Simulation summary

When a surface Ir atom (bonded to 9 Ir, and to Ti and I of the adsorbate; 1.2 Å below the adsorbate-free surface's top heavy atom; one of 2 alike) beside intact adsorbed TiI4 on p(2×2)-O/Ir(111) (0.25 ML, fcc hollow) (at a coverage of 0.98/nm²) is calculated with r²SCAN ΔSCF on r²SCAN+rVV10 geometries (remark: its lab check passed, but had no case like this; at best metastable, as a reacted form is lower; a bond of the surface opens), the BE(Ir 4f7/2) relative to the Fermi edge with single-line experimental calibration is 60.39 eV, the Ir 4f7/2 chemical shift referenced to the substrate's own Ir 4f7/2 line is -0.42 eV, the Ir 4f7/2 core-level shift excluding final-state screening, relative to the same line of the substrate is -0.44 eV and the final-state contribution to the Ir 4f7/2 core-level shift relative to the substrate peak is 0.02 eV.

We ran HSE06 on r²SCAN geometries on a Ga atom (bonded to 4 O at 1.85 to 1.87 Å) in amorphous Ga-Zn-O with Ga:Zn = 2:1 (pristine structure from quench run 6) (remark: such values missed their lab check; a learned potential made the glass) and found that its nuclear quadrupole coupling constant C_Q of ⁷¹Ga is 7.0 MHz.